Compound  Method  Remark  Result
Mo3Pt on amorphous HfO2  DFT-r2SCAN  a learned potential made the glass; this method failed a lab check: effective work function on HfO₂  effective work function (EWF) 4.06 eV
Zn3Mo on amorphous Al2O3  DFT-r2SCAN  a learned potential made the glass; this method failed a lab check: effective work function on HfO₂  effective work function (EWF) 3.89 eV
ScTi in contact with amorphous ZrO2  DFT-r2SCAN  a learned potential made the glass; this method failed a lab check: effective work function on HfO₂  effective work function (EWF) 3.65 eV
BaTi in contact with amorphous ZrO2  DFT-r2SCAN  a learned potential made the glass; this method failed a lab check: effective work function on HfO₂  effective work function (EWF) 3.55 eV
Ni3Mn in contact with amorphous SiO2  DFT-r2SCAN  a learned potential made the glass  effective work function (EWF) 4.24 eV; vacuum work function of the electrode cleaved from the insulator 4.41 eV; unrelaxed work of separation 0.712 J/m²
Ba3Ti in contact with amorphous ZrO2  DFT-r2SCAN  a learned potential made the glass; this method failed a lab check: effective work function on HfO₂  effective work function (EWF) 3.53 eV
AuRh in contact with amorphous HfO2  DFT-r2SCAN  a learned potential made the glass; this method failed a lab check: effective work function on HfO₂  effective work function (EWF) 4.83 eV
CoCr on amorphous HfSiO4  DFT-r2SCAN  a learned potential made the glass; this method failed a lab check: effective work function on HfO₂  effective work function (EWF) 4.28 eV
Al3Hf on amorphous HfSiO4  DFT-r2SCAN  a learned potential made the glass; this method failed a lab check: effective work function on HfO₂  effective work function (EWF) 3.90 eV
TiTl in contact with amorphous ZrO2  DFT-r2SCAN  a learned potential made the glass; this method failed a lab check: effective work function on HfO₂  effective work function (EWF) 3.81 eV
Tl in contact with amorphous Al2O3  DFT-r2SCAN  a learned potential made the glass; this method failed a lab check: effective work function on HfO₂  effective work function (EWF) 3.78 eV
AgAu on amorphous SiO2  DFT-r2SCAN  a learned potential made the glass  effective work function (EWF) 4.25 eV; vacuum work function of the electrode cleaved from the insulator 4.31 eV; unrelaxed work of separation 0.219 J/m²